Within r2SCAN+rVV10//rev-vdW-DF2, the reaction Si2H6* + Cl* → SiH3SiH2* + HCl* on Si-terminated tetragonal MoSi2(112) precovered with 4.8 Cl per nm² (surface cell area 1.24 nm²) (remark: not checked against measurements; the surface itself rearranges; the layer rearranges into a higher form than its reference, and a lower one may exist) is found to have a reaction energy E_rxn, non-interacting separate adsorbates of 0.57 eV.
Within r2SCAN+rVV10//rev-vdW-DF2, the reaction Hf(NH2)F3* → Hf(NH)F3* + H* on Hf/N-terminated HfN(100) (remark: this method puts whole depositions too far uphill) is found to have a reaction energy E_rxn, non-interacting separate adsorbates of -0.65 eV.